Relaxed structures from a DFT study of Mg on Si's site next to Sc on Si's site in SiC (P63mc); 4H polytype, on the hexagonal site of Si and the quasi-cubic site of Si

They can include metastable forms, forms that only their symmetry keeps from distorting, and reference structures, such as a clean host or a free molecule. Many lattices were held, and may come from another functional. Learned potentials proposed many of the starting structures, and made any amorphous part.

A supercell with the defect (80 C, 1 Mg, 1 Sc and 78 Si atoms, charge -1, net moment 2 μB), relaxed in HSE06:
160
Lattice="-6.1558 10.6622 0 7.6948 -2.6655 -10.0772 -12.3116 -5.3311 0" pbc="T T T"
Si -4.617 -7.979 -10.072
Si 1.539 -2.654 -10.071
Si 6.153 -0.006 -10.076
Si -4.708 2.655 -10.041
Si -3.11 5.405 -10.031
C -6.157 -5.333 -8.185
C -3.076 -5.332 -8.187
C -7.692 -2.668 -8.186
C -4.616 -2.671 -8.184
C -1.538 -2.665 -8.188
C 1.541 -2.659 -8.183
C 4.615 -2.665 -8.191
C -9.234 0 -8.189
C -6.163 -0.004 -8.195
C -3.077 0.001 -8.201
C -0.001 0.004 -8.194
C 3.073 0.003 -8.195
C -10.776 2.673 -8.181
C -7.704 2.66 -8.19
C -4.641 2.653 -8.161
C 1.542 2.668 -8.191
C -6.152 5.332 -8.194
C 0.003 5.336 -8.189
C -3.076 5.358 -8.154
C -1.548 2.675 -8.066
Si -6.159 -3.557 -7.557
Si -3.074 -3.559 -7.555
Si 0.001 -3.552 -7.56
Si -7.698 -0.892 -7.56
Si -4.615 -0.882 -7.58
Si -1.54 -0.881 -7.567
Si 1.531 -0.881 -7.559
Si 4.607 -0.89 -7.568
Si -9.241 1.776 -7.556
Si -0.014 1.789 -7.556
Si 3.074 1.779 -7.56
Si -7.69 4.438 -7.564
Si -4.614 4.44 -7.558
Si 1.536 4.441 -7.56
Si -0.003 7.108 -7.558
Si -4.615 -6.215 -7.544
Si -6.168 1.768 -7.55
Si -3.074 1.781 -7.547
Si -1.537 4.439 -7.542
Si -3.08 7.122 -7.537
C -7.718 -6.229 -5.688
C -9.234 -3.555 -5.661
C -6.161 -3.556 -5.664
C -3.074 -3.562 -5.657
C -10.774 -0.888 -5.661
C -7.698 -0.89 -5.662
C -4.618 -0.87 -5.692
C -1.542 -0.883 -5.671
C 1.529 -0.89 -5.664
C -12.318 1.78 -5.665
C -9.238 1.777 -5.663
C -6.158 1.768 -5.665
C 0.011 1.773 -5.651
C -7.676 4.432 -5.684
C -4.604 4.436 -5.667
C -6.156 7.106 -5.666
C -3.088 1.77 -5.648
C -10.769 4.45 -5.647
C -1.534 4.459 -5.644
C -3.084 7.113 -5.649
Si -4.617 -2.652 -5.089
Si -1.537 2.669 -5.053
Si -6.183 -5.343 -5.04
Si -10.772 -2.666 -5.036
Si -7.697 -2.666 -5.037
Si -1.537 -2.658 -5.047
Si -12.31 0.006 -5.034
Si -9.236 0.002 -5.038
Si -6.157 0 -5.047
Si -3.078 0.003 -5.042
Si -0.003 0.004 -5.038
Si 3.067 -0.003 -5.04
Si -10.78 2.67 -5.04
Si -7.687 2.66 -5.049
Si -4.616 2.66 -5.038
Si -9.201 5.316 -5.005
Si -6.139 5.323 -5.048
Si -3.071 5.333 -5.033
Si -4.622 7.999 -5.034
Si -1.544 7.999 -5.034
C -9.282 -5.331 -3.152
C -4.619 -2.41 -3.248
C -6.157 0.013 -3.159
C -7.661 2.633 -3.174
C -10.783 2.664 -3.163
C -1.535 2.669 -3.153
C -9.049 5.248 -3.156
C -12.496 5.252 -3.212
C -6.089 5.322 -3.173
C -7.684 8.007 -3.167
C -10.776 -2.663 -3.146
C -7.707 -2.666 -3.145
C -12.303 -0.001 -3.147
C -9.234 0.001 -3.146
C -3.069 0.017 -3.15
C -0.013 0.001 -3.149
C -13.864 2.643 -3.146
C -4.608 2.661 -3.149
C -3.06 5.323 -3.146
C -4.619 7.994 -3.145
Mg -10.778 6.211 -2.602
Si -7.732 -4.461 -2.528
Si -10.794 -4.44 -2.52
Si -12.311 -1.775 -2.52
Si -9.241 -1.774 -2.516
Si -6.188 -1.758 -2.51
Si -3.043 -1.759 -2.513
Si -13.843 0.878 -2.519
Si -10.773 0.893 -2.516
Si -7.694 0.885 -2.516
Si -4.613 0.89 -2.52
Si -1.534 0.899 -2.519
Si -9.204 3.502 -2.544
Si -15.395 3.553 -2.523
Si -12.33 3.558 -2.529
Si -6.145 3.554 -2.529
Si -3.071 3.551 -2.521
Si -7.609 6.22 -2.543
Si -4.587 6.214 -2.517
Si -6.152 8.89 -2.514
C -9.228 3.329 -0.71
C -7.482 6.333 -0.708
C -10.786 -4.43 -0.623
C -12.319 -1.789 -0.622
C -9.24 -1.774 -0.621
C -6.181 -1.743 -0.624
C -13.834 0.882 -0.621
C -10.791 0.853 -0.621
C -7.677 0.863 -0.622
C -4.613 0.889 -0.624
C -1.543 0.891 -0.622
C -15.389 3.554 -0.626
C -12.313 3.554 -0.623
C -6.152 3.556 -0.632
C -3.072 3.552 -0.623
C -13.911 6.221 -0.627
C -4.563 6.218 -0.62
C -9.229 8.883 -0.619
C -6.132 8.927 -0.619
C -11.059 6.385 -0.542
Sc -9.269 5.355 -0.165
Si -10.777 -2.663 0
Si -7.707 -2.666 -0.004
Si -15.367 -0.003 0
Si -12.313 -0.019 0
Si -9.233 -0.001 -0.003
Si -3.077 0.001 -0.001
Si -10.772 2.63 -0.02
Si -7.693 2.641 -0.014
Si -16.923 2.664 -0.005
Si -13.851 2.66 -0.008
Si -4.619 2.669 -0.007
Si -15.422 5.326 -0.001
Si -6.118 5.347 -0.014
Si -7.655 8.011 -0.01

A supercell with the defect (80 C, 1 Mg, 1 Sc and 78 Si atoms, charge -1), relaxed in HSE06:
160
Lattice="-6.1558 10.6622 0 7.6948 -2.6655 -10.0772 -12.3116 -5.3311 0" pbc="T T T"
Si -4.615 -7.979 -10.072
Si 1.54 -2.653 -10.07
Si 6.154 -0.005 -10.075
Si -4.709 2.655 -10.042
Si -3.104 5.412 -10.025
C -6.157 -5.333 -8.185
C -3.076 -5.332 -8.188
C -7.691 -2.669 -8.186
C -4.616 -2.671 -8.184
C -1.538 -2.664 -8.189
C 1.541 -2.658 -8.182
C 4.615 -2.664 -8.192
C -9.234 0 -8.189
C -6.162 -0.004 -8.195
C -3.078 0.002 -8.201
C -0.001 0.005 -8.195
C 3.073 0.004 -8.196
C -10.775 2.673 -8.182
C -7.703 2.659 -8.191
C -4.64 2.654 -8.161
C 1.542 2.668 -8.191
C -6.152 5.332 -8.194
C 0.004 5.336 -8.189
C -3.075 5.361 -8.15
C -1.548 2.676 -8.071
Si -6.159 -3.558 -7.555
Si -3.073 -3.559 -7.556
Si 0.001 -3.552 -7.561
Si -7.698 -0.892 -7.56
Si -4.615 -0.883 -7.58
Si -1.54 -0.881 -7.568
Si 1.53 -0.88 -7.559
Si 4.606 -0.89 -7.567
Si -9.241 1.775 -7.557
Si -6.168 1.768 -7.55
Si -0.015 1.79 -7.558
Si 3.074 1.779 -7.56
Si -7.69 4.437 -7.565
Si -4.614 4.441 -7.557
Si 1.537 4.441 -7.56
Si -0.003 7.109 -7.558
Si -4.615 -6.215 -7.543
Si -3.073 1.782 -7.548
Si -1.536 4.44 -7.542
Si -3.079 7.124 -7.535
C -7.719 -6.231 -5.691
C -9.234 -3.556 -5.661
C -6.161 -3.559 -5.662
C -3.073 -3.562 -5.657
C -10.773 -0.888 -5.661
C -7.697 -0.891 -5.662
C -4.618 -0.871 -5.69
C -1.542 -0.883 -5.671
C 1.528 -0.89 -5.665
C -12.318 1.779 -5.665
C -9.238 1.776 -5.663
C -6.157 1.768 -5.665
C 0.011 1.773 -5.653
C -7.677 4.432 -5.684
C -4.605 4.436 -5.667
C -6.156 7.106 -5.666
C -3.088 1.771 -5.649
C -10.77 4.449 -5.648
C -1.534 4.459 -5.645
C -3.085 7.113 -5.649
Si -4.616 -2.654 -5.089
Si -1.536 2.669 -5.052
Si -6.187 -5.349 -5.034
Si -10.772 -2.666 -5.037
Si -7.695 -2.668 -5.037
Si -1.537 -2.658 -5.047
Si -12.31 0.006 -5.034
Si -9.235 0.002 -5.038
Si -6.157 -0.001 -5.047
Si -3.077 0.004 -5.041
Si -0.003 0.005 -5.038
Si 3.067 -0.005 -5.041
Si -10.78 2.669 -5.041
Si -7.688 2.66 -5.049
Si -4.616 2.66 -5.039
Si -9.204 5.315 -5.008
Si -6.14 5.323 -5.048
Si -3.072 5.333 -5.033
Si -4.622 7.999 -5.034
Si -1.545 7.998 -5.034
C -9.282 -5.333 -3.152
C -4.612 -2.402 -3.245
C -6.155 0.012 -3.159
C -7.662 2.635 -3.174
C -10.784 2.663 -3.164
C -1.533 2.671 -3.154
C -12.49 5.247 -3.213
C -9.051 5.252 -3.157
C -6.091 5.322 -3.172
C -7.683 8.009 -3.167
C -10.775 -2.664 -3.146
C -7.704 -2.67 -3.145
C -12.303 -0.001 -3.147
C -9.234 0 -3.146
C -3.066 0.022 -3.149
C -0.012 0.002 -3.149
C -13.867 2.637 -3.145
C -4.609 2.661 -3.149
C -3.062 5.321 -3.146
C -4.62 7.993 -3.146
Mg -10.793 6.211 -2.609
Si -7.727 -4.47 -2.535
Si -10.792 -4.441 -2.521
Si -12.31 -1.775 -2.52
Si -9.239 -1.776 -2.517
Si -6.187 -1.761 -2.507
Si -3.04 -1.752 -2.512
Si -13.845 0.876 -2.52
Si -10.774 0.893 -2.517
Si -7.695 0.884 -2.515
Si -4.611 0.89 -2.519
Si -1.532 0.902 -2.519
Si -9.21 3.502 -2.544
Si -15.394 3.551 -2.524
Si -12.336 3.56 -2.536
Si -6.145 3.555 -2.529
Si -3.071 3.551 -2.521
Si -7.61 6.224 -2.543
Si -4.588 6.214 -2.517
Si -6.15 8.892 -2.515
C -9.227 3.334 -0.709
C -7.485 6.332 -0.706
C -10.784 -4.43 -0.623
C -12.317 -1.789 -0.623
C -9.239 -1.774 -0.622
C -6.18 -1.744 -0.622
C -13.834 0.882 -0.622
C -10.79 0.854 -0.622
C -7.678 0.864 -0.623
C -4.613 0.889 -0.624
C -1.541 0.892 -0.622
C -15.388 3.554 -0.627
C -12.312 3.555 -0.626
C -6.152 3.556 -0.632
C -3.072 3.552 -0.623
C -13.909 6.221 -0.63
C -4.564 6.218 -0.621
C -9.226 8.886 -0.618
C -6.131 8.927 -0.619
C -11.07 6.401 -0.548
Sc -9.28 5.363 -0.171
Si -10.776 -2.663 0
Si -7.707 -2.667 -0.004
Si -15.367 -0.003 0
Si -12.313 -0.019 0
Si -9.233 -0.001 -0.003
Si -3.075 0.003 0
Si -10.773 2.632 -0.02
Si -7.692 2.644 -0.014
Si -16.922 2.664 -0.005
Si -13.85 2.66 -0.009
Si -4.619 2.67 -0.007
Si -15.42 5.326 -0.003
Si -6.119 5.347 -0.014
Si -7.653 8.012 -0.009
